A Zn atom (bonded to 4 O; 3.74 Å from the defect) at an O vacancy holding two H (charge 0; as two H on metals; the missing O was bonded to 1 In and 2 Zn; nearest metals Zn at 2.0 Å, In at 2.1 Å, Zn at 2.3 Å, In at 3.4 Å and In at 3.4 Å) in In-Zn-O in the amorphous phase (In:Zn at. ratio 2:1) was studied in r2SCAN (remark: such values missed their lab check; a learned potential made the glass), where its ⁶⁷Zn quadrupolar coupling constant C_Q equals 13.8 MHz and its quadrupolar asymmetry parameter η$_Q$ equals 0.89.
Within r2SCAN+rVV10, the etch step *TiCl3 + *Cl → TiCl4(g) (the Ti is an adatom, and takes Cl from the terrace) on Ti(0001) with 3.4 Cl/nm² on the terrace (A = 1.19 nm² per surface cell) (remark: not checked against measurements; r2SCAN+rVV10's magnetism here may be an artefact) is found to have an energy of reaction with the products at infinite separation of 5.43 eV, an E(adsorbed product, lowest form found) − E(reactant state) of 0.22 eV and a negative of the adsorption energy of the gaseous product in its most stable adsorbed form found of 5.20 eV.
the aqueous cleavage of the Si-N bond of Si(OH)3-NH2 (a cluster model of silicon nitride) by H3PO4 with H3O⁺ (3 further explicit waters, etchant at 1 mol/L, its parts already together, associative path) was studied in ωB97M-V/SMD//B3LYP-D4 (remark: this method missed its lab check), where its complexation free energy at 25 °C (reactant complex minus separated reactants) equals -19.3 kJ/mol, its free energy of the Si–O bond-forming transition state TS1 relative to the isolated reactants at 25 °C equals -3.1 kJ/mol, its Gibbs free energy of the intermediate (adduct) relative to the separated reactants at 25 °C equals -34.0 kJ/mol and its ΔG(separated reactants → TS2) for Si–N bond cleavage with transfer of hydrogen at 25 °C equals -10.6 kJ/mol.
Within PBEsol ΔSCF on r2SCAN+rVV10 geometries, an F atom (bonded to 2 Hf of the surface) of reacted BF3 (split into BF2 (on Hf and O) and F (on Hf)) on clean (001) face of HfO$_2$ in the monoclinic phase (surface coverage 0.95 nm⁻²) (remark: its lab check passed, but had no case like this; the surface is metastable, as it has a lower form; other products may be lower) is found to have a F 1s binding energy (referenced to the vacuum level of the adsorbate-free surface, calibrated to one measured line) of 690.51 eV.